## La_i in a-SiOCN:H (11% H), charge 0, mean over cells' lowest sites
DD-PBE0 on r2SCAN geometries results
remark: not checked against measurements; the glass is a bond-switching model; charge or spin leaves the guest in some cells
incorporation energy relative to an isolated La atom: -5.08 eV